DFT results

thermal ALD Mo on Mo(110), pulse sequence MoCl5 → NH3 → H2, doses: 10 Pa for 2 s then 100 Pa for 10 s then 100 Pa for 10 s, with 5 s purges by a mean-field microkinetic model on optB88-vdW//rev-vdW-DF2 (worse than guessing on published processes) (remark: this model missed its lab check; no growth of Mo, with solid Mo2N favoured; that may be false, as this functional puts deposition too far uphill) -> net per-cycle Mo growth at 400 °C 0.060 atoms/nm²